Computed values

At the PBEsol ΔSCF on HSE06 geometries level, an Al atom (bonded to 3 N at 1.88 to 1.89 Å; 1.9 Å from the defect's centre; 1.0 Å into the Al0.25Ga0.75N from the interface at the N face (000-1) of GaN) at an N vacancy (charge 0; spin moment 1 μB; 0.9 Å into the GaN from the interface at the N face (000-1) of GaN) in a stack of Al0.25Ga0.75N coherently grown on (0001)-oriented GaN (remark: atoms' shifts narrowly missed their lab check; one small model of the interface; the alloy is an ordered stand-in; the frozen core made Al's shifts 12% off in test molecules) shows an initial-state part of the Al 2p shift (relative to the mean line inside the Al0.25Ga0.75N without the defect) of 0.71 eV.
According to PBEsol ΔSCF on HSE06 geometries, an Al atom (bonded to 3 N at 1.92 to 1.93 Å; 0.0 Å from the defect's centre; 0.7 Å into the Al0.25Ga0.75N from the interface at the metal face (0001) of Al0.25Ga0.75N) at an Al dangling bond (backed by three N) (charge 0; spin moment 1 μB; 0.7 Å into the Al0.25Ga0.75N from the interface at the metal face (0001) of Al0.25Ga0.75N) in a stack of Si3N4 on the polar faces of Al0.25Ga0.75N (remark: atoms' shifts narrowly missed their lab check; one small model of the interface; the frozen core made Al's shifts 12% off in test molecules) has an initial-state part of the Al 2p shift (relative to the same atom without the defect) of 0.51 eV and a final-state (screening) part of the Al 2p shift (relative to the same atom without the defect) of -0.30 eV.
According to PBEsol ΔSCF on HSE06 geometries, an Al atom (bonded to 4 O at 1.74 to 1.82 Å; 4.8 Å from the defect's centre; 0.3 Å into the amorphous In3GaZn2O8 from the interface) at an O vacancy with added NH (charge +3; spin moment 1 μB; 1.0 Å into the amorphous In3GaZn2O8 from the interface) in a stack of amorphous Al2O3 film on amorphous In3GaZn2O8 (remark: atoms' shifts narrowly missed their lab check; one small model of the interface; includes a wider rearrangement of the stack; atoms move off their sites; the frozen core made Al's shifts 12% off in test molecules; includes this model's interface dipole) has an initial-state part of the Al 2p shift (relative to the mean line inside the amorphous Al2O3 without the defect) of 0.23 eV and a final-state (screening) part of the Al 2p shift (relative to the mean line inside the amorphous Al2O3 without the defect) of -0.14 eV.
According to r2SCAN ΔSCF, an antimony-for-aluminum substitution in corundum (Al2O3) (charge -2, atom: Al with 6 O at 1.88 to 2.21 Å, 2.7 Å from the defect) (remark: such values missed their lab check, which had only other elements) has an initial-state part of the Al 2p shift (relative to the perfect crystal) of -0.45 eV.